First-principles data

Cl-covered (7.7 per nm²) rearranged C54-TiSi2(001), starting from the bare surface (1.57 nm² cell) was studied in r²SCAN+rVV10 (remark: a rebuilt layer, which a real surface needn't reach), where its average Bader charge before modification on lifted surface Ti bonded to 4 added Cl equals 1.20 e, its mean q_Bader(Ti) after modification, lifted surface Ti bonded to 4 added Cl atoms equals 1.63 e, its avg. Ti–Si backbond length, pre-modification (only bonds left intact, raised surface Ti with 4 added Cl attached) equals 2.628 Å and its mean d(Ti–Si) of intact back bonds after modification (lifted surface Ti bearing 4 added Cl) equals 2.537 Å. Within rev-vdW-DF2, the elementary step CH3OH* ⟶ CH2OH* + H* on a Ru(10-15) surface precovered with trimethylenemethane, C(CH2)3, at 2.2 nm⁻² (1.35 nm² cell, tmm: trimethylenemethane) (remark: this method missed its lab check on clean surfaces' barriers; the layer rearranges into a lower form than its reference; the layer has a lower arrangement that the search missed; the barrier may be far too high, as the path may not begin at the reactant's lowest pose; counts from the reactant's rearranged layer; the top may be too high, as its layer is in a higher form than the reactant's; the search may have missed a lower arrangement of the layer) is found to have a barrier height from the adsorbed reactant to the transition state of 0.64 eV and a reverse activation energy relative to the separately adsorbed products of 0.92 eV.